Simulation summary

## LMP(001) surface (space group Cmcm), a half layer of Mn termination above O, from the bulk band edges
r2SCAN+U results
electron affinity: 1.31 eV

## Cu3Al (space group Pmmn), (010) surface, ending in half a plane of CuAl over 2 Cu
DFT (r2SCAN) results
outer atoms move out from slab middle (Al): -0.10 Å
outer atoms move out from slab middle (Cu): -0.09 Å

## tetragonal zirconium oxide, migration of the Na interstitial, +1 charge state
DFT (r2SCAN) results
remark: With this defect the whole of the smaller supercell can distort from the tetragonal structure, and fall in r2SCAN by 0.2 eV; The lowest form's or the saddle's largest moves, in the smaller cell and then in HSE06, add up to over 0.8 Å, so HSE06's value is less sure
migration barrier (in all three dimensions): 2.81 eV

## barium tungstate-II, point defect Vac(O), site 4e at 0.22 0.73 0.55
hybrid DFT (HSE06) results
remark: further charges may be stable
transition level above valence band (+2/0): 3.81 eV
transition level below conduction band (+2/0): 1.32 eV

## L12 ScRh3(111) surface, ScRh3 termination above ScRh3
DFT (r2SCAN) results
outer atoms move out from slab middle (Sc): -0.03 Å
outer atoms move out from slab middle (Rh): -0.07 Å

## TaI2Cl3 (space group P-1), point defect H(i), in the growth that favours it most
r2SCAN+rVV10 with HSE06 band edges results
formation energy with Fermi level in mid gap: 1.28 eV

## (Ti0.75Cr0.25)2GeC (space group P63/mmc), random solid solution
DFT (r2SCAN) results
volume: 12.9 Å³ per atom

## Heusler Co2ZrSn(110) surface (space group Fm-3m), Co2ZrSn termination above Co2ZrSn
DFT (r2SCAN) results
tensile surface stress averaged over directions: 2.2 N/m